Calculated properties

LAK on r2SCAN geometries run on non-crystalline InGaZnO4, Zn atom (bonded to 4 O; 2.97 Å from the defect) at interstitial H (charge +1; as a hydroxyl; nearest metals Ga at 2.4 Å, In at 2.6 Å, Ga at 2.8 Å, Ga at 2.9 Å and Zn at 3.0 Å) (remark: such values missed their lab check; a learned potential made the glass; includes a lasting rearrangement of the glass) finished: QCC C_Q for Zn-67 = -26.5 MHz